| compound | symmetry | system | theory | result |
|---|---|---|---|---|
| MgAl2Se4 | I-42m, tetragonal | - | r2SCAN+rVV10 | theoretical Eg^dir 2.78 eV |
| SrCuS2O6 | P-1 | - | HSE06 hybrid DFT | magnetic moment per atom 0.0 Bohr magnetons per atom |
| Cs4Pt(N3)2 | I-42d | (112) surface | r2SCAN+rVV10 | surface energy 0.3 J/m2 |
| Cs7Sn7SbSe12 | R3, rhombohedral | - | HSE06 hybrid DFT | theoretical Eg^dir 1.85 eV; theoretical Eg (with SOC) 1.69 eV |
| TiGeMoS4 | P3m1 | - | r2SCAN+rVV10 | ΔHf -0.9 eV per atom |
| TiW4SiB2 | I4/mcm | (211) surface | r2SCAN meta-GGA | E_vac − EF 4.4 eV |
| Ni9Ge | P4/mmm | (101) surface | r2SCAN meta-GGA | surface energy 2.5 J/m2 |
| La2MgMnO6 | R-3, rhombohedral | - | r2SCAN+U | magnetic moment per atom 0.0 Bohr magnetons per atom |